Q: What does r2SCAN ΔSCF on r2SCAN+rVV10 geometries give for a surface Hf atom (bonded to 6 O, and to O of the adsorbate; 1.9 Å below the adsorbate-free surface's top heavy atom; one of 2 alike) beside intact adsorbed tricarbonyl(2,3-dimethylbutadiene)ruthenium on hydroxyl-covered monoclinic HfO2(-111) with OH densities of 2.3 nm⁻² (terminal) and 2.3 nm⁻² (bridging) (coverage = 0.76/nm2) (remark: its lab check passed, but had no case like this; less sure for a transition metal in a compound)?
A: The core-level Hf 4f7/2 binding-energy shift (relative to the substrate's own line) is 0.15 eV, the initial-state part of the Hf 4f7/2 shift (relative to the substrate's own line) is 0.12 eV and the final-state (screening) part of the Hf 4f7/2 shift (relative to the substrate's own line) is 0.03 eV.